Calculated properties

Zn6As3Br2Cl (I212121), lithium replacing zinc (Li_Zn); the study of a defect (r2SCAN+rVV10, against HSE06's band edges, with one trapped carrier's self-interaction removed); dopant E_form (mid-gap Fermi level): 1.38 eV
CaGaSiN3 (Cc), boron replacing silicon (B_Si); the study of a defect (r2SCAN, against HSE06's band edges); dopant E_form (mid-gap Fermi level): 1.91 eV
Sr10PbBi4HfO24 (P-1), sodium replacing strontium (Na_Sr); the study of a defect (r2SCAN, against HSE06's band edges); dopant E_form (mid-gap Fermi level): 1.65 eV
Ba3Te2O9 (R-3c), potassium replacing barium (K_Ba); the study of a defect (r2SCAN, against HSE06's band edges, with one trapped carrier's self-interaction removed); dopant E_form (mid-gap Fermi level): 0.77 eV
Zn2AsBr (Pna21), lithium replacing zinc (Li_Zn); the study of a defect (r2SCAN+rVV10, against HSE06's band edges, with one trapped carrier's self-interaction removed); dopant E_form (mid-gap Fermi level): 1.28 eV
CsRbGaAlSe4 (C2), beryllium replacing aluminum (Be_Al); the study of a defect (r2SCAN, against HSE06's band edges); dopant E_form (mid-gap Fermi level): -0.10 eV
Na2Ag2GaAl3O8 (P1), beryllium replacing aluminum (Be_Al); the study of a defect (r2SCAN, against HSE06's band edges, with one trapped carrier's self-interaction removed); dopant E_form (mid-gap Fermi level): 1.49 eV
TlAlAs2S5 (P1), germanium replacing arsenic (Ge_As); the study of a defect (r2SCAN, against HSE06's band edges); dopant E_form (mid-gap Fermi level): 0.97 eV
Cs3RbTlAl3S8 (Cc), beryllium replacing aluminum (Be_Al); the study of a defect (r2SCAN, against HSE06's band edges, with one trapped carrier's self-interaction removed); dopant E_form (mid-gap Fermi level): 0.70 eV
SrLaBiZnO6 (P21), lithium replacing zinc (Li_Zn); the study of a defect (r2SCAN, against HSE06's band edges); dopant E_form (mid-gap Fermi level): 0.67 eV
SiTe2 (silicon ditelluride) (I-42d), boron replacing silicon (B_Si); the study of a defect (r2SCAN, against HSE06's band edges); dopant E_form (mid-gap Fermi level): 1.08 eV
Ba3In(BO3)3 (R-3), beryllium replacing boron (Be_B); the study of a defect (r2SCAN, against HSE06's band edges); dopant E_form (mid-gap Fermi level): 0.35 eV